Simulation summary

1. rutile germanium dioxide [No. 136], N-for-O substitution, total magnetic moment 1 μB for q = +2 and 0 μB for q = +1, metastable configuration at q = +2: HISS + one-dimensional multiphonon theory with HSE06 coupling (remark: one charge is never the lowest (negative U); the carrier changes its orbital on the way; from an extrapolated curve; such values missed their lab check badly, and real capture can be far faster) σ<sub>p</sub> (direct multiphonon, 300 K, q = +1) 8.8e-18 cm²
2. MgZnSe2 [P-4m2], Re on Zn's site, an ordered alloy, with chemical potentials relative to the elements of 0 eV for Re and 0 eV for Zn: r2SCAN+rVV10 with HSE06 band edges (remark: not checked against measurements) defect formation energy of the +2 charge state for E<sub>F</sub> at the valence band edge 2.36 eV, defect formation energy of the +1 charge state for E<sub>F</sub> at the valence band edge 3.28 eV, defect formation energy of the -1 charge state for E<sub>F</sub> at the valence band edge 7.84 eV, defect formation energy of the -2 charge state for E<sub>F</sub> at the valence band edge 11.34 eV, formation energy ΔE<sub>f</sub> with the Fermi level at the center of the bandgap 4.75 eV
3. β-silicon nitride, Rh in an interstitial position, charge state +2, total spin 1/2, approximate point group Ci (-1): HSE06 hybrid DFT integrated spin density summed over all N sites 0.21 electrons, integrated spin density summed over all Rh sites 0.78 electrons, integrated spin density summed over all Si sites 0.00 electrons
4. bond scission in SiH<sub>3</sub>CH<sub>3</sub>* to give CH<sub>3</sub>* and SiH<sub>3</sub>* on the CoSi(100) slab terminated by Co and Si and precovered with silicon at 13.7 atoms/nm², A = 1.17 nm²: r2SCAN+rVV10//rev-vdW-DF2 (remark: not checked against measurements; the slab's lower magnetic state isn't used) ΔE<sub>r</sub> (each adsorbed species calculated separately) -1.15 eV
5. first transition state in the aqueous cleavage of the Si-Si bond of SiH(OSiH3)2-SiH3 (a cluster model of silicon's native oxide) by water (helped by NH3), 3 further explicit waters, etchant at 1 mol/L, associative path; at this point: Si-O forms and H transfer: ωB97M-V/SMD//B3LYP-D4 Wiberg bond order between the central Si and the leaving Si 0.92, charge of the central Si in Knizia's intrinsic atomic orbital scheme 1.19 e, IAO partial charge of the leaving silicon atom 0.30 e, Wiberg bond index of the forming Si–O bond 0.33
6. diniobium nitride (Nb<sub>2</sub>N) [No. 162], Hf diffusing by the vacancy mechanism, Nb-site substitutional–vacancy pair, vacancy also on the Nb site: RPBE on r2SCAN geometries (remark: not checked against measurements) solute–vacancy binding energy (positive = attractive) 0.01 eV
7. amorphous In-Zn oxide (In:Zn = 1:1), In atom (bonded to 6 O; 2.72 Å from the defect) at interstitial H (charge -1; as a hydroxyl; nearest metals In at 2.5 Å, In at 2.5 Å, In at 2.7 Å, Zn at 2.8 Å and In at 2.9 Å): LAK on r2SCAN geometries (remark: such values missed their lab check, which had only other elements; a learned potential made the glass; it may ionize in a larger cell; metals trap two of the electrons, and in HSE06 such forms are almost never as stable as charge +1) nuclear quadrupole interaction constant C_Q(¹¹⁵In) 192 MHz
8. amorphous InGaZnO<sub>4</sub> with an amorphous SiO<sub>2</sub> overlayer (model #2), O atom (bonded to 1 Zn at 2.03 Å and 2 In at 2.09 to 2.10 Å; 2.6 Å from the defect's centre; 3.1 Å into the amorphous InGaZnO4 from the interface) at a Ga vacancy with added H (charge 0; 1.3 Å into the amorphous InGaZnO4 from the interface) in a stack: HSE06 ΔSCF (remark: atoms' shifts narrowly missed their lab check; one small model of the interface; includes a wider rearrangement of the stack; atoms move off their sites) E<sub>B</sub> − ⟨E<sub>B</sub>⟩ for O 1s (average taken inside the amorphous InGaZnO<sub>4</sub> without the defect) -0.65 eV
9. amorphous In-Zn oxide (In:Zn = 2:1), O atom (bonded to 2 In and 2 Zn; 3.49 Å from the defect) at an O vacancy (charge +2; the missing O was bonded to 2 In and 2 Zn; nearest metals Zn at 2.1 Å, In at 2.4 Å, Zn at 2.5 Å, In at 2.7 Å and In at 3.2 Å): HSE06 on r2SCAN geometries (remark: such values missed their lab check; a learned potential made the glass) ¹⁷O quadrupole coupling constant (C_Q) 3.26 MHz
10. the reaction Ti(CH3)Cl3* + H* → TiCl3* + CH4* on Si/Ti-terminated C54-TiSi2(131) (axes a < b < c): optB88-vdW//rev-vdW-DF2 (remark: the same calculation in rev-vdW-DF2 missed its lab check) barrier height from the separately adsorbed reactants 0.79 eV
11. clean monoclinic ZrO<sub>2</sub>(-111) slab, N atom (bonded to H, N and C) of intact adsorbed benzotriazole, coverage 0.75 × 10¹⁴ cm⁻²: r2SCAN ΔSCF on r2SCAN+rVV10 geometries (remark: its lab check passed, but had no case like this) N 1s BE (vs. E<sub>vac</sub> of the adsorbate-free surface, one-point calibration to experiment) 407.51 eV
12. the reaction SiHN(CH3)2* → N(CH3)2* + SiH* on Mo/Si-terminated tetragonal MoSi2(110): rev-vdW-DF2 (remark: this method missed its lab check) reaction barrier measured from the adsorbed reactant 0.63 eV